CsRb$_3$Li$_2$Sb$_2$ in Pm was studied in HSE06 hybrid DFT (remark: doubtful: it includes the strain energy of another functional's geometry), where its energy relative to the composition-weighted average of Cs$_2$LiSb and Rb$_2$LiSb in their Cmcm forms equals 2.666 meV/atom.
Cs3RbLi2Sb2 in #6 was studied in PBE0 (remark: doubtful: it includes the strain energy of another functional's geometry), where its energy relative to the composition-weighted average of Cs$_2$LiSb and Rb$_2$LiSb in their Cmcm forms equals 2.1 meV/atom.
Within DFT-LDA, CsRbLiSb in P21/m (remark: doubtful: it includes the strain energy of another functional's geometry) is found to have an energy relative to the composition-weighted average of Cs$_2$LiSb and Rb$_2$LiSb in their Cmcm forms of -1.49 meV/atom.